## CuAu5Se3 (space group P-3m1)
r2SCAN+rVV10 results
formation energy: 0.1 eV/atom